First-principles data

PBEsol predicts that zircon-type ytterbium orthoarsenate has a K$_0$ of 151 GPa.